formula, case, method, remark, result
"cation-anion co-doped m-HfO2 (P21/c), Sc on 3.12% of cation sites, F on 1.56% of anion sites", "stress-free, one quasi-random Hf31ScO63F cell", r2SCAN+rVV10, -, effective coordination number of Sc 6.8; mean bond length of Sc 2.142 Å; effective coordination number of Hf 6.7; mean bond length of Hf 2.125 Å; effective coordination number of O 3.5; mean bond length of O 2.126 Å
GdScO3 (perovskite), "(001) film at +1% biaxial strain, space group P21/m", r2SCAN+rVV10, not checked against measurements, effective coordination number of Sc 6; largest displacement of Sc from its ideal site 0.00 Å; largest displacement of O from its ideal site 0.74 Å
polar orthorhombic (Pca21) Hf0.5Zr0.5O2 with Sc on 6.25% of the cation sites and compensating vacancies on 1.56% of the O sites, "clamped to the polar phase's (111) plane at -2% biaxial strain, in its own lowest orientation, one quasi-random Hf15Zr15Sc2O63 cell", r2SCAN+rVV10, -, effective coordination number of Sc 6.3; mean bond length of Sc 2.122 Å; effective coordination number of Hf 6.7; mean bond length of Hf 2.115 Å; effective coordination number of Zr 6.7; mean bond length of Zr 2.128 Å
tetragonal (P42/nmc) HfO2:Sc with Sc at a cation-site fraction of 6.25% and compensating V_O at an O-site fraction of 1.56%, "clamped to the polar phase's (111) plane at -3% biaxial strain, in its own lowest orientation, one quasi-random Hf30Sc2O63 cell", r2SCAN+rVV10, "the tetragonal cell is distorted, and is tetragonal only on average", effective coordination number of Sc 6.1; mean bond length of Sc 2.157 Å; effective coordination number of Hf 6.4; mean bond length of Hf 2.121 Å; effective coordination number of O 3.3; mean bond length of O 2.125 Å
"tetragonal (P42/nmc) Hf0.5Zr0.5O2 with Ga on 6.25% of the cation sites, Sc on 6.25% of the cation sites and compensating vacancies on 3.12% of the O sites", "stress-free, one quasi-random Hf14Zr14Ga2Sc2O62 cell", r2SCAN+rVV10, -, effective coordination number of Sc 6.7; mean bond length of Sc 2.162 Å; effective coordination number of O 3.4; mean bond length of O 2.133 Å
"ZrO2:(Sc,Ta) in the polar Pca2₁ phase, on 12.5% and 12.5% of cation sites respectively", "stress-free, one quasi-random Zr24Sc4Ta4O64 cell", r2SCAN+rVV10, -, effective coordination number of Sc 6.6; mean bond length of Sc 2.155 Å; effective coordination number of Zr 6.7; mean bond length of Zr 2.142 Å; effective coordination number of Ta 6.5; mean bond length of Ta 2.041 Å
"TiO2 (anatase, 8 f.u.) with 2 of the Ti sites occupied by Sc and 1 of the O sites vacant", "lowest arrangement found, stress-free, space group P1", r2SCAN+rVV10, not checked against measurements; the anatase cell is probably only metastable; the anatase cell is partly reconstructed, effective coordination number of Sc 6.2; largest displacement of Sc from its ideal site 0.66 Å; largest displacement of O from its ideal site 1.34 Å
"Pca2_1 Hf0.5Zr0.5O2:(Ga,Sc) with 3.12% Ga and 3.12% Sc on the cation sublattice and 1.56% charge-compensating V_O on the O sublattice", "stress-free, one quasi-random Hf15Zr15GaScO63 cell", r2SCAN+rVV10, -, effective coordination number of Sc 6.5; mean bond length of Sc 2.143 Å; effective coordination number of O 3.4; mean bond length of O 2.128 Å
"vacancy-compensated Sc-doped ZrO2 (monoclinic, P21/c) with 6.25% Sc on cation sites and 1.56% vacancies on O sites", "clamped to the polar phase's (001) plane at -3% biaxial strain, in its own lowest orientation, one quasi-random Zr30Sc2O63 cell", r2SCAN+rVV10, -, effective coordination number of Sc 6.1; mean bond length of Sc 2.100 Å; effective coordination number of Zr 6.5; mean bond length of Zr 2.111 Å; effective coordination number of O 3.4; mean bond length of O 2.110 Å